Computed values

| Formula | Method | Vertical distance across the interface [Å] |
|---|---|---|
| Ga2O3 (100) (β-gallia type)/Ni (111) interface | r2SCAN+rVV10 | 2.15 |